formula & space group & case & method & remark & isotropic component of the ¹⁷⁷Hf hyperfine tensor [MHz] & axial part (A∥ − A_iso)/2 of the ¹⁷⁷Hf hyperfine tensor [MHz] \\
\hline
monoclinic HfO2 & P21/c & In on Hf's site next to interstitial Cu, charge +1, spin 1/2, about C1 symmetry, nucleus: Hf with 7 O at 2.04 to 2.25 Å, 3.78 Å from the atom with the most spin & HSE06 hybrid DFT & hardly checked against measurements for such a metal; the isotropic part lacks core polarization & 3.00 & 0.72 \\